Computed values

Within r²SCAN, orthorhombic AgCuNi2Y4Mg2 (space group #38) (remark: doubtful: it includes the strain energy of another functional's geometry) is found to have an alloy formation enthalpy from the Cmmm parent compounds MgY2NiAg and MgY2NiCu of 3.011 meV per atom.